1. IGZO (InGaZnO4) (space group P2/m), phosphorus incorporated on the oxygen sublattice (PO), Ga and Zn ordered in rows, charge +1, on the O site with 2 Ga at 1.90 Å and 2 Zn at 1.99 to 2.34 Å, atom: P with 1 O at 1.71 Å, 1 Zn at 2.15 Å and 2 Ga at 2.28 Å, part of the defect: r2SCAN ΔSCF (remark: such values missed their lab check, which had only other elements) P 2p core-level binding energy shift relative to substitutional P on the O site in charge state -1 2.93 eV, initial-state contribution to the P 2p core-level shift relative to substitutional P on the O site in charge state -1 2.56 eV, final-state screening term in ΔE_B(P 2p) relative to P_O(q = -1) 0.37 eV
2. elementary step RuF5* + * → RuF4* + F* on Ru(0001): r2SCAN+rVV10//rev-vdW-DF2 (remark: the same calculation in rev-vdW-DF2 missed its lab check) activation barrier relative to the adsorbed reactant 0.39 eV, saddle-point energy with respect to the gaseous reactant -4.52 eV
3. indium gallium oxide (amorphous, 1 In per 1 Ga), O atom (bonded to 2 In and 1 Ga; 3.23 Å from the defect) at interstitial H (charge +1; as a hydroxyl; nearest metals Ga at 2.4 Å, In at 2.7 Å, In at 2.8 Å, Ga at 3.1 Å and Ga at 3.3 Å): r2SCAN (remark: not checked against measurements; a learned potential made the glass; without the cell's charged background, about 0.2 eV higher per unit of positive charge; with the core hole its sign may differ) O 1s binding energy shift without final-state effects, relative to the O average in the defect-free film -0.57 eV, change in the atom's initial-state O 1s binding energy on introducing the defect 0.05 eV
4. 2H-tungsten disulphide, antimony incorporated on the sulfur sublattice (SbS): r2SCAN+rVV10 with HSE06 band edges + a hydrogenic model with r2SCAN's band mass (remark: this method missed its lab check) (-/0) level relative to the valence band maximum 0.09 eV, (-/0) level's depth below the conduction band minimum 1.49 eV
5. (010) surface of fluorinated β-Ga2O3, 11.6 F atoms/nm², ligand transfer F* + Ga(CH3)3 → CH3* + GaF(CH3)2, which hands CH3 to a top Ga atom (originally bonded to 3 F and 2 O), cell area 1.37 nm²: r2SCAN+rVV10 (remark: not checked against measurements; a ligand has nearly transferred in the adsorbed state; the surface is metastable, as it has a lower form) energy of adsorption before the reaction step (negative if bound) -1.36 eV
6. amorphous Si3N4 with 4.3 NH2 and 4.3 NH per nm², reaction N-H* + MoO2(acac)2 → N-MoO2(acac)* + Hacac (MoO2(acac)2 = bis(acetylacetonato)dioxomolybdenum) at a full inhibitor layer of acetic acid (bound by AcOH + NH2* → C2H3O2* + NH3; 4.3 per nm²), 1.16 nm² cell, gas at 10 Pa: transition-state theory on optB88-vdW//r2SCAN+rVV10 (remark: not checked against measurements; an unconfirmed saddle; its edge-sharing tetrahedra may be unusually reactive; one patch of a glass that a learned potential made; the slab has a lower form; with estimated vibrations) base-10 logarithm of the per-site net rate in s⁻¹ at 150 °C, assuming no competing reactions -12.8, base-10 logarithm of the per-site net rate in s⁻¹ at 250 °C, assuming no competing reactions -11.1, base-10 logarithm of the per-site net rate in s⁻¹ at 350 °C, assuming no competing reactions -10.0
7. gaseous Mo(MeCp)(CO)2⁺, triplet, cation of: dicarbonyl(methylcyclopentadienyl)molybdenum: r2SCAN-D4//ωB97X-D3(BJ) (remark: the singlet is spin-contaminated, so the true gap may differ much; a ground state's spin is unsure) electronic energy difference (singlet minus triplet) 0.04 eV
8. the gas-phase ion-pair formation e⁻ + BMe2(NHMe) → BMe2⁺ + NHMe⁻ + e⁻: PBE0-D3(BJ)//ωB97X-D3(BJ) (remark: not checked against measurements) thermochemical reaction threshold ΔE(0 K) 11.21 eV
9. gas-phase dissociation Te(iPr)F⁻ → TeF⁻ + iPr: ωB97M-V//ωB97X-D3(BJ) (remark: not checked against measurements) ΔE of dissociation at 0 K 1.00 eV
10. Cl monomer on Ni(111): r2SCAN+rVV10 (remark: this method missed its lab check on barriers) adatom migration barrier for hopping in the most favorable direction 0.183 eV
11. reaction NH* + O* → OH* + N* on Co(0001): rev-vdW-DF2 r(N···H) of the scissile bond in the transition structure 1.32 Å, TS H···O distance (bond formation) 1.26 Å, absolute value of the transition-state imaginary frequency, frozen slab 1642 1/cm, net charge on the adsorbate at the saddle point (Bader partitioning) -1.47 e, ZPE correction to the forward barrier -0.14 eV
12. the reaction Co(Me-amd)* → Co(CH3NC(CH3)NCH2)* + H* on Al/Co-terminated CoAl(110), Me-amd: N,N'-dimethylacetamidinate: RPBE//rev-vdW-DF2 activation barrier relative to the adsorbed reactant 0.39 eV